Simulation summary

r²SCAN gives TiTa2N2 (R-3m) a bulk modulus of 292 GPa.
HSEsol predicts that Cs15AgPd8I16Cl32 (Cm) has a mass density of 4.31 g/cm3 and an energy above the convex hull of competing phases of 12 meV per atom.
r2SCAN+rVV10 gives In2Ga2O3(AsO4)2 (P321) a shear modulus G of 48 GPa and an elastic modulus of 123 GPa.
r²SCAN gives the (001) surface of Sc2Fe3Co (Cmcm) a surface formation energy of 2.18 J m⁻².
r²SCAN predicts that skutterudite CoAs3 (Im-3) has a mass density of 6.83 g/cm3, an energy above the convex hull of competing phases of -77 meV per atom and an atomization energy per atom of 3.62 eV/atom. Experiment gives it a density of 6.73 g/cm³ (skutterudite).
r²SCAN gives Ti₄Mo₂Tc₃ (P-3m1) a bulk modulus of 208 GPa.
r2SCAN+U gives Na₅TlCo₂Hf₂V₆O₂₄ (C2/c) a bulk modulus of 79 GPa.
r2SCAN+U gives AuTa16Mo7O48 (P-1) (remark: the magnetic order is undecided) a total magnetic moment per atom of 0.01 μB per atom.
r²SCAN gives BiScO₃ (Pnma) a shear modulus G of 59 GPa and an elastic modulus of 149 GPa.
r²SCAN gives Y₂O₂(SO₄) (C2/c) a r2SCAN high-frequency relative permittivity of 3.51.
r2SCAN+rVV10 gives Na₅In₂Ga₃O₁₀ (C2/m) a volume per atom of 11.0 A^3/atom.
r²SCAN gives Sc2BiAs (P4/nmm) a total magnetic moment per atom of 0.00 μB per atom.
r²SCAN predicts that Ta₃Au₂B₄ (Immm) has an E_f of -0.53 eV/atom.
r²SCAN gives CaMn₆Sn₆ (P6/mmm) a mass density of 7.02 g/cm3, an energy above the convex hull of competing phases of 10 meV per atom, an atomization energy per atom of 3.32 eV/atom and an electronic DOS g(EF) of 0.42 per eV per atom.
r2SCAN+U predicts that a (31-1)-oriented surface of Ca₃V₂O₈ (C2/m) has a surface formation energy of 0.74 J m⁻².
r²SCAN gives ErCo3Si2 (C2/m) a mass density of 8.13 g/cm3, an energy above the convex hull of competing phases of 75 meV per atom and an electronic DOS g(EF) of 0.41 per eV per atom.
r2SCAN+U gives orthorhombic Fe₂Mo₃O₁₂ a mass density of 3.49 g/cm3.
r2SCAN+rVV10 gives LiMg₂CdAlS₅ (C2) a volume per atom of 21.8 A^3/atom.
r²SCAN gives Ni₃Ru₂Al₆ (Immm) a total magnetic moment per atom of 0.00 μB per atom.
r²SCAN gives HfSn₂O₆ (Cmmm) an E_f of -2.50 eV/atom.
r²SCAN predicts that a (210)-oriented surface of cubic Laves phase HfW₂ has a work function of 3.81 eV.
r2SCAN+U gives CrTaMo₂O₁₀ (P2₁/m) a FM stabilisation energy against the most favourable competing order of -2 meV per magnetic atom.
r²SCAN predicts that LiTlMgGeSe₄ (I-4) has a mass density of 4.94 g/cm3, an energy above the convex hull of competing phases of 22 meV per atom and an atomization energy per atom of 3.28 eV/atom.
HSEsol predicts that RbCd17Zn17InSe36 (P1) has a total magnetic moment per atom of 0.00 μB per atom.